Task: estimate the DFT-r2SCAN result for Ag₄(SO₄)Te (100) (P2₁3, cubic) (top layer 2 O, then Ag, from the bulk band edges).
Answer: electron affinity 5.13 eV

Task: estimate the DFT-r2SCAN result for MnNi₅ (131) (Cmmm, orthorhombic) (top layer MnNi₅, then MnNi₅).
Answer: Ni magnetic moment (topmost sites, within atomic spheres) 0.81 μ_B and Mn magnetic moment (topmost sites, within atomic spheres) 3.83 μ_B

Task: estimate the r2SCAN+rVV10 result for C₁₀H₁₄CdN₄O₄ (001) (P-1, triclinic) (top layer H, then H and H).
Answer: isotropic surface stress f (tensile positive) 0.1 N/m

Q: What does DFT-HSE06 give for Al replacing Ge in ZrGeO₄ (I4₁/a, tetragonal) (remark: further charges may be stable)?
A: The double donor level (2+/+) above Ev is 0.10 eV, the double donor level (2+/+) below Ec is 5.68 eV, the transition level (+/-) above Ev is 0.89 eV and the transition level (+/-) below Ec is 4.89 eV.

Task: estimate the DD-RSH-CAM result for Li replacing Cd in Cd₂SeS (P3m1, trigonal) (1a site at (0, 0, 0)) (remark: further charges may be stable).
Answer: transition level (+/-) above Ev 0.50 eV and transition level (+/-) below Ec 1.76 eV

Task: estimate the r2SCAN with HSE06 band edges result for a Cu-site vacancy in AgCuAl₂Se₄ (I-42m, tetragonal) (growth conditions giving the lowest defect formation energy).
Answer: formation energy ΔEf with the Fermi level at the center of the bandgap -0.40 eV

Task: estimate the RPA+ on r2SCAN's orbitals result for V_Y-mediated Zn_Y diffusion in bixbyite Y₂O₃ (q = -4) (remark: The guest and the vacancy have formal charges of one sign, so they may repel, and be kept together only by the definition; this method missed its lab check).
Answer: barrier to long-range migration in 3D 2.43 eV

Q: What does DFT-r2SCAN give for the (001) surface of MnAl2Se3S (P1) (ending in half a plane of Al over SeS, from the bulk band edges)?
A: The ionization potential (IP) is 7.34 eV.

Task: estimate the r2SCAN with HSE06 band edges result for an O-site vacancy in LaAgOTe (P4/nmm, tetragonal) (remark: further charges may be stable).
Answer: 0–0 transition energy for hole capture starting from charge state 0 1.59 eV, relaxation energy for hole capture in charge state 0 0.26 eV, avg. phonon energy (h⁺ capture at q = 0) 38 meV, lower limit of the Huang-Rhys parameter for hole capture at q = 0 6.8, classical nonradiative hole-trapping barrier (defect charge 0 before capture) 1.72 eV and vertical emission energy for radiative hole capture by the 0 state 1.33 eV

Task: estimate the DFT-HSE06 result for CuBC₄N₄ (211) (P-43m, cubic) (top layer N, then C (out of 3 C) and N, from the bulk band edges).
Answer: electron affinity 3.65 eV

Q: What does DFT-r2SCAN give for La₃BiO₃ (C2/m, monoclinic)?
A: The nearest-neighbour La–O distance is 2.34 Å and the nearest-neighbour La–Bi distance is 3.40 Å.

Task: estimate the DFT-r2SCAN result for KBiP₂S₆ (100) (P2₁, monoclinic) (top layer S, then S).
Answer: outward relaxation of surface S atoms relative to the slab center -0.09 Å

Task: estimate the r2SCAN with HSE06 band edges result for Eu replacing Y in orthorhombic YAlO₃.
Answer: 0–0 transition energy for hole capture starting from charge state -1 4.04 eV, relaxation energy for hole capture in charge state -1 0.85 eV, avg. phonon energy (h⁺ capture at q = -1) 69 meV, lower limit of the Huang-Rhys parameter for hole capture at q = -1 12.3, classical nonradiative hole-trapping barrier (defect charge -1 before capture) 2.96 eV and vertical emission energy for radiative hole capture by the -1 state 3.18 eV

Q: What does DFT-HSE06 give for C₁₂H₈Ag₂FeN₈ (001) (C2/c, monoclinic) (top layer a half-occupied layer of Ag, then CH, from the bulk band edges)?
A: The ionization potential (IP) is 5.89 eV.

Q: What does DFT-r2SCAN give for orthorhombic ZrRuP (100) (top layer Zr, then Ru)?
A: The surface energy γ is 2.37 J/m2.

Q: What does DFT-r2SCAN give for Y₂Ir₅B₄ (111) (Fmmm, orthorhombic) (top layer a half-occupied layer of Ir, then Y)?
A: The isotropic surface stress f (tensile positive) is 1.6 N/m.

Q: What does r2SCAN with HSE06 band edges give for S replacing O in MgSeO₄ (Pnma, orthorhombic) (4c position, (x, y, z) = (0.12, 0.25, 0.79)) (remark: further charges may be stable)?
A: The emission FWHM at 300 K for electron capture in charge state +1 is 0.74 eV.

Q: What does DFT-HSE06 give for Sn replacing In in In₃GaO₆ (R-3, rhombohedral)?
A: The donor level (+/0) above Ev is 2.97 eV and the donor level (+/0) below Ec is 0.02 eV.

Q: What does r2SCAN with HSE06 band edges give for As replacing Si in chalcopyrite MgSiP₂ (growth conditions giving the lowest defect formation energy)?
A: The defect formation energy at the valence band maximum (q = +1) is 0.00 eV, the defect formation energy at the valence band maximum (q = 0) is 1.65 eV and the defect formation energy at the valence band maximum (q = -1) is 3.70 eV.

Task: estimate the r2SCAN+rVV10 result for TaS2 (R-3m).
Answer: bandgap calculated with spin–orbit coupling (SOC) 0.00 eV

Q: What does r2SCAN+rVV10 give for a random alloy of Ba₁.₈₇₅Sr₁.₁₂₅GeO (Pnma, orthorhombic)?
A: The mean separation between nearest-neighbor barium and oxygen atoms is 2.71 Å and the mean separation between nearest-neighbor strontium and oxygen atoms is 2.59 Å.

Task: estimate the DFT-r2SCAN result for a neutral As vacancy in AsPO5 (P212121) (As-rich).
Answer: defect formation energy (no ionic relaxation) 13.01 eV and Δμ_tot 1 μ_B

Task: estimate the r2SCAN with HSE06 band edges result for N replacing O in MgCdO₂ (R3m, rhombohedral) (3a site at (0, 0, 0.89)).
Answer: unpaired-spin count for q = +1 2, unpaired-spin count for q = 0 1 and unpaired-spin count for q = -1 0.00

Q: What does DFT-r2SCAN give for a neutral O-site vacancy in SnGeO₄ (I4₁md, tetragonal) (8b position, fractional coordinates (0, 0.19, 0.27), oxygen-rich conditions)?
A: The defect formation energy (no ionic relaxation) is 4.72 eV and the Δμ_tot is 0.0 μ_B.